First-principles data

r2SCAN predicts that ScRh3B4 (P63/m) has a N(E) within ~0.4 eV of EF of 0.172 states/eV per atom.